Simulation summary

triclinic Ca(PF<sub>6</sub>)F in P-1, No. 2, T = 300 K by r²SCAN -> frequency at which the normalised accumulated lattice thermal conductivity reaches 50% 55 cm^-1, frequency at which the normalised accumulated lattice thermal conductivity reaches 90% 312 cm^-1
cubic Sn<sub>3</sub>As<sub>4</sub> in P-43m, No. 215 by HSE06 + SOC -> n<sub>i</sub> at 600 K 2.6e+15 per cm³, n<sub>i</sub> at 900 K 1.7e+17 per cm³